DFT results

| crystal | system | functional | remark | result |
|---|---|---|---|---|
| OH-terminated α-cristobalite SiO2(101), 4.9 single SiOH/nm² | reaction O-WF5* + GeH4 → O-WHF4* + GeH3F (ligand swap with a co-reactant; following O-H* + WF6 → O-WF5* + HF; the grafted W is bonded to one O of the surface), 1.63 nm² cell | transition-state theory on RPBE//r2SCAN+rVV10 | not checked against measurements; the products lie above the transition state | log10 of the gas-surface reaction rate in s⁻¹ per free site at a reactant gas pressure of 1 Torr and 100 °C -23.9; log10 of the gas-surface reaction rate in s⁻¹ per free site at a reactant gas pressure of 1 Torr and 200 °C -18.6; log10 of the gas-surface reaction rate in s⁻¹ per free site at a reactant gas pressure of 1 Torr and 300 °C -15.0; log10 of the gas-surface reaction rate in s⁻¹ per free site at a reactant gas pressure of 1 Torr and 400 °C -12.5 |
| F-terminated Si(100)-(2×1) (one F per dimer atom) | etch step (*Si)2(*SiF)SiF + H2O(g) → (*Si)2(*SiF)Si(OH) + HF(g) (H2O replacing F), 1.18 nm² cell | transition-state theory on rev-vdW-DF2//r2SCAN+rVV10 | r2SCAN+rVV10 missed its lab check on barriers | log₁₀[r(1 Torr, 25 °C)/s⁻¹] for reaction from the gas phase (r per free site) -5.9; log₁₀[r(1 Torr, 250 °C)/s⁻¹] for reaction from the gas phase (r per free site) -2.4; log₁₀[r(1 Torr, 600 °C)/s⁻¹] for reaction from the gas phase (r per free site) -0.4; log10 of the elementary-step rate constant in s⁻¹ from the adsorbed state at T = 25 °C -4.2; log10 of the elementary-step rate constant in s⁻¹ from the adsorbed state at T = 250 °C 2.8; log10 of the elementary-step rate constant in s⁻¹ from the adsorbed state at T = 600 °C 6.5 |